* orthorhombic Y2TiO5 in Pnma: r2SCAN bulk modulus 148 GPa